| crystal | space group | system | functional | near-Fermi-level density of states (DOS, window half-width ≈ 0.4 eV) [states/eV per atom] |
|---|---|---|---|---|
| Hf2 N7 Ta5 | C2/m, #12 | on the lattice of Hf2Ru5N7 | GGA-PBE | 0.352 |
| In3Li5O4 | P2 | - | GGA-PBE | 0.134 |
| Li2CuS2 | P-4m2 | P-4m2 order with 67% unlike pairs | GGA-PBE | 0.544 |
| Hf5 N6 Zr1 | P2/m, #10 | +0.5% uniaxial strain along [010] | LDA | 0.294 |